DFT results

Crystal; Symmetry; Case; Theory; Remark; Result
CdPb2Se4Sn; R3m; (11-20) surface plane, 8.4 Å thick film; DFT-HSE06; -; electron affinity 3.40 eV
C8Mo3Si5; R3m; -; HSE12; -; average DOS within approximately ±0.4 eV of the Fermi level 0.193 states/eV per atom
Pt4W; I4/m; -; EAM (force field); -; bulk elastic modulus 222 GPa
RuIrPd; P3m1; (11-20) surface, 4.1 Å film; r²SCAN+SOC; -; average DOS within approximately ±0.2 eV of the Fermi level 1.385 states/eV per atom
AgBaSi; P2_13; (001) surface plane, 6.8 Å thick film; DFT-PBEsol; -; surface formation energy 0.82 J m-2
PdPtSe2Te2; P2_1/c; (010) surface plane, 6.5 Å thick film; DFT (LDA); doubtful: it includes the strain energy of another functional's geometry; surface formation energy 0.73 J m-2
ordered Zn0.375Hg0.625Se0.5Te0.5; Cm; -; MS1; -; theoretical band gap 0.00 eV
ordered Mg0.25Zn0.75S0.5Se0.5; P3m1; neutral Zn interstitial (Zn_i), 64-atom host supercell; r²SCAN+D3(BJ)-ATM; -; "total spin magnetic moment of the cell 0.000 Bohr magnetons; largest local magnetic moment (spin contribution) 0.000 Bohr magnetons"
Pb3Sn3S2Se4; P-3m1; (10-10) surface, 7.3 Å film; DFT-r2SCAN; -; "mean nearest-neighbour (NN) spacing 2.758 Å; geometric slab thickness excluding atomic radii 6.523 Å; minimum nearest-neighbour distance 2.702 Å"
Cl5Fr2OW; I4mm; (100) surface plane, 14.3 Å thick film; DFT-HSE06; -; theoretical band gap 0.00 eV
AgLuSn; P6_3mc; -; HISS; -; average DOS within approximately ±0.2 eV of the Fermi level 0.106 states/eV per atom
CaPZr; P4/nmm; (100) surface plane, 10.2 Å thick film; mBEEF; doubtful: it includes the strain energy of another functional's geometry; surface formation energy 1.17 J m-2